Simulation summary

[vdW-DF] SrSnS2 in Cm: hole mass (harmonic mean over directions) = 0.167 m_e
[PBEsol] tetragonal HgAgNaSiTe4 in #82 (remark: doubtful: two programs disagree under PBEsol): hole mass (harmonic mean over directions) = 0.386 m_e
[PBEsol] monoclinic BiLaRa2O6 in #12 (remark: doubtful): hole mass (harmonic mean over directions) = 3.438 m_e
[PBEsol] monoclinic ordered Sc0.25In0.5Al0.25N in #10: hole mass (harmonic mean over directions) = 0.447 m_e, shear modulus (Hill average) = 117.5 GPa, Young's modulus (Hill average) = 295.5 GPa, Poisson's ratio (Hill average) = 0.257, longitudinal speed of sound in a polycrystal = 7.355 km/s
[LDA] tetragonal InCuMg2S4 in #121: hole mass (harmonic mean over directions) = 0.523 m_e, shear modulus (Hill average) = 22.43 GPa, Young's modulus (Hill average) = 60.91 GPa, elastic constant C11 = 88.14 GPa, elastic constant C12 = 64.63 GPa, elastic constant C13 = 61.99 GPa
[PBEsol+D3] rhombohedral Ag3SF in #146: hole mass (harmonic mean over directions) = 0.950 m_e, shear modulus (Hill average) = 10.32 GPa, Young's modulus (Hill average) = 29.48 GPa, elastic constant C11 = 87.05 GPa, elastic constant C12 = 58.11 GPa
[LDA] LiNa2AgI4 in I-42m: hole mass (harmonic mean over directions) = 2.031 m_e
[PBEsol] trigonal ordered CdBeSe0.5Te1.5 in #156: hole mass (harmonic mean over directions) = 0.254 m_e
[SG4] monoclinic InSeF in #12: hole mass (harmonic mean over directions) = 0.688 m_e
[HSE06] ZnAlBO4 in I-4 (remark: doubtful): hole mass (harmonic mean over directions) = 3.335 m_e
[PBEsol] Tl6AsPO8 in P3: hole mass (harmonic mean over directions) = 1.315 m_e, shear modulus (Hill average) = 8.51 GPa, Young's modulus (Hill average) = 20.06 GPa, highest zone-centre vibration of the computed cell = 976.0 cm⁻¹, energy of mixing from Tl3PO4 and Tl3AsO4 in the P63 structure = 0.068 meV/atom, Poisson's ratio (Hill average) = 0.178
[HLE17] Fr2Na3I5 in C2/m (remark: doubtful): hole mass (harmonic mean over directions) = 1.517 m_e
[mBJ] AgHg2BTe4 in I-4: hole mass (harmonic mean over directions) = 0.140 m_e
[r2SCAN] tetragonal PdLiCsH2 in #107: hole mass (harmonic mean over directions) = 0.319 m_e
[r2SCAN] rhombohedral Ba4N2FBr in #166: hole mass (harmonic mean over directions) = 2.619 m_e
[PBEsol] Na4LiI5 in R-3m: hole mass (harmonic mean over directions) = 0.815 m_e, shear modulus (Hill average) = 9.66 GPa, Young's modulus (Hill average) = 24.60 GPa, elastic constant C11 = 29.36 GPa, elastic constant C12 = 11.47 GPa
[PBEsol] tetragonal SnZn3S4 in #121: hole mass (harmonic mean over directions) = 0.764 m_e
[r2SCAN] orthorhombic CuNaRb3I5 in #44: hole mass (harmonic mean over directions) = 1.180 m_e, highest zone-centre vibration of the computed cell = 208.4 cm⁻¹
[PBEsol] K2CdSnBr6 in R3: hole mass (harmonic mean over directions) = 0.751 m_e, shear modulus (Hill average) = 6.69 GPa, Young's modulus (Hill average) = 18.36 GPa, elastic constant C11 = 36.89 GPa, elastic constant C12 = 23.65 GPa
[rVV10] Li2Al2S3Se in C2 (remark: doubtful): hole mass (harmonic mean over directions) = 0.735 m_e
[BEEF-vdW] rhombohedral Ba2CsO6At in #148: hole mass (harmonic mean over directions) = 2.199 m_e
[BLYP] SrAlSiP3 in P21: hole mass (harmonic mean over directions) = 0.668 m_e
[LDA] trigonal SnKAs in #156: hole mass (harmonic mean over directions) = 0.304 m_e, shear modulus (Hill average) = 17.46 GPa, Young's modulus (Hill average) = 44.14 GPa, elastic constant C11 = 67.95 GPa, elastic constant C12 = 19.42 GPa
[r2SCAN] tetragonal Cs2SeF4Cl2 in #87: hole mass (harmonic mean over directions) = 3.617 m_e